Simulation summary

Crystal, Case, Functional, Remark, Result
bare (100) face of TiN, "reaction EtOH → C2H5O* + H* (by C-H scission, with the H going to the surface's N; EtOH = ethanol), lateral cell area: 1.16 nm²", r2SCAN+rVV10, this method missed its lab check on barriers, surface reaction barrier starting from the adsorbed state 1.23 eV; apparent barrier (transition state vs. separated reactants) 0.33 eV
"Si0.5Ge0.5(100)-(2×1), with one H on each dimer atom", "etch step (*Ge)(*Si)SiF2 + HF(g) → (*Si)SiF3 + *GeH (HF breaking the Si-Ge back bond; once the site has reacted with 1 HF), at a site where one Si atom starts bonded to F at 1.60, F at 1.60, Si at 2.35, Ge at 2.38 Å, 1.22 nm² cell", r2SCAN+rVV10, one random arrangement of the alloy, "zero-point energy correction to the activation barrier, relative to the adsorbed state -0.12 eV; ZPVE correction to the saddle-point energy relative to isolated reactants -0.07 eV; ΔZPE of adsorption before reaction 0.05 eV; difference in zero-point vibrational energy between the product and the separated reactants 0.03 eV"
a free-standing (-201) film of 6 cation layers cut from β (C2/m) Ga2O3, "indexed on a 12.2 × 3.0 × 5.8 Å cell, at -2% biaxial strain, bare", r2SCAN+rVV10, not checked against measurements; the k-mesh can miss a band edge, ionisation potential averaged over the two faces 8.06 eV; Eea averaged over the two sides 5.05 eV; theoretical energy gap (counting any surface states) 3.00 eV
CCHCHCHCHC* → CCHCHCCHC* + H* on Ru(0001), -, harmonic transition-state theory on r2SCAN+rVV10//rev-vdW-DF2, the same calculation in rev-vdW-DF2 missed its lab check on barriers, "log10 of the forward rate coefficient in s⁻¹ at 200 °C 9.5; log10 of the forward rate coefficient in s⁻¹ at 300 °C 10.2; log10 of the forward rate coefficient in s⁻¹ at 400 °C 10.7; 300 °C reverse rate constant per site at unit coverages, log10(k/s⁻¹) 6.0"